SrCaAl2Si2O8F2 (C2, #5); r²SCAN+D3(BJ)-ATM; electron effective mass 0.46 m_0
GaBNP (P3m1, #156), (0001) in-plane biaxial strain of -2.4%; PBEsol; electron effective mass 0.24 m_0
Sr2ZnCdO2Se2 (Cm, #8); r2SCAN; electron effective mass 0.24 m_0
BaSiS3 (C2/m, #12); GLLB-SC; electron effective mass 0.77 m_0
Ba4SrO5 (I4/m, #87); AK13 (remark: doubtful); electron effective mass 0.65 m_0
Li2SnS3 (Imm2, #44); LDA; electron effective mass 0.31 m_0
Cd2Ge2P3As (C2); PBEsol; electron effective mass 0.05 m_0
K2HgSe (Fm-3m, #225); mBEEF; electron effective mass 0.44 m_0
K2InGaH4 (Amm2, #38); PBEsol; electron effective mass 0.13 m_0
MgZn7S6O2 (P3m1, #156); r2SCAN; electron effective mass 0.21 m_0
Cd4ZnS2Te3 (R3m, #160); HSE06; electron effective mass 0.13 m_0
CsKS (F-43m, #216); PBEsol; electron effective mass 0.35 m_0
Mg2BeHgZn2S6 (C2); r²SCAN+D4; electron effective mass 0.25 m_0
MgCd3As8 (C222, #21); PBEsol; electron effective mass 0.22 m_0
GaAsSe4 (P-42c, #112); r2SCAN; electron effective mass 0.86 m_0
K3RbAu2P2 (Pm, #6); HSE06; electron effective mass 0.33 m_0